We ran mBEEF on Ta3Pd [Cmmm] (remark: doubtful: it includes the strain energy of another functional's geometry) and found that its E_f is -0.17 eV/atom.